According to LAK ΔSCF on r2SCAN geometries, an O atom (bonded to 2 Hf at 2.08 Å and 2 Mo at 2.27 to 2.41 Å; 2.4 Å from the defect's centre; 1.9 Å into the monoclinic HfO2(010) from the electrode's outer plane) at an O vacancy (4.3 Å into the monoclinic HfO2(010) from the electrode's outer plane) in a stack of Mo(110)/m-HfO2(010)/Mo(110) stack with 5.6 extra O atoms per nm² (remark: atoms' shifts narrowly missed their lab check; one small model of the interface; a lower structure may be missing; the oxide's binding energies are probably too high) has an O 1s core-electron binding energy (CEBE) from the Fermi level, with one-line calibration to experiment of 530.71 eV.

At the HSE06 ΔSCF on r2SCAN+rVV10 geometries level, a surface O atom (bonded to Ga, and to Ti of the adsorbate; 0.3 Å below the adsorbate-free surface's top heavy atom; one of 2 alike) beside the adsorbed product of the step O-H* + O-Ti(OiPr)3* → (O)2Ti(OiPr)2* + iPrOH (earlier: Ti(OiPr)4 binds at O-H and loses OiPr as iPrOH) on amorphous InGaZnO4 with 6.9 OH groups/nm² (areal coverage of 0.86 per square nanometer) (remark: its lab check passed, but had no case like this; one small patch, and a learned potential made the glass; the surface is metastable, as it has a lower form; the product may have lower forms) shows an O 1s binding energy (referenced to the vacuum level of the adsorbate-free surface, calibrated to one measured line) of 535.12 eV and an O 1s core-level shift with respect to the substrate line of 0.58 eV.